r²SCAN predicts that an O vacancy with added F near the interface of amorphous Al2O3 on β-Ga2O3(-201) (0.7 Å into the amorphous Al2O3 from interface 2) (remark: one site in one model; a lower structure may be missing; not checked against measurements) has a binding energy (positive if bound) relative to interstitial F 4.5 Å into the β-Ga2O3 (Fermi level at the VBM of β-Ga2O3) of 4.07 eV and a binding energy (positive if bound) relative to interstitial F 4.5 Å into the β-Ga2O3 (Fermi level at mid-gap of β-Ga2O3) of 4.07 eV.